First-principles data

formula, symmetry, functional, result
V2CdO2F8, No. 2, r²SCAN+rVV10, electron mass (at 2° from a) 17 m_e
CsPbCoCl5, C2/c, r²SCAN+U+rVV10, electron mass (along b) 6.0 m_e; electron mass (at 9° from a) 12 m_e; electron mass (at 9° from the normal to the ab plane) 44 m_e
ZrTiRh2Bi2, Pm, r2SCAN meta-GGA, electron mass (normal to the ab plane) 1.6 m_e; electron mass (along b) 2.1 m_e; electron mass (along a) 2.2 m_e
CeLi4O4, No. 63, r2SCAN meta-GGA, electron mass (along c) 8.3 m_e
CrLi2NaCl6, No. 15, r²SCAN+U, electron mass (along a) 7.7 m_e; electron mass (along b) 9.0 m_e
HoNaGeO4, No. 62, r2SCAN meta-GGA, electron mass (along a) 0.42 m_e; electron mass (along c) 0.45 m_e; electron mass (along b) 0.46 m_e
Ba2HgS5, Pnma, r²SCAN+rVV10, electron mass (along b) 0.50 m_e; electron mass (along c) 1.5 m_e; electron mass (along a) 2.4 m_e
AgCs2Br3Cl, No. 38, r²SCAN+rVV10, electron mass (along c) 3.7 m_e; electron mass (along b) 7.2 m_e
CdTbCsCl6, No. 149, r²SCAN+rVV10, electron mass (in the ab plane) 0.70 m_e; electron mass (along c) 1.4 m_e
OsNaKBr6, No. 163, r²SCAN+rVV10, electron mass (in the ab plane) 21 m_e; electron mass (along c) 17 m_e
potassium ozonide, No. 140, r2SCAN meta-GGA, electron mass (in the ab plane) 50 m_e; electron mass (along c) 23 m_e
USc2Tl3Te6, No. 12, r²SCAN+rVV10, electron mass (along a) 0.62 m_e; electron mass (along b) 0.79 m_e; electron mass (normal to the ab plane) 12 m_e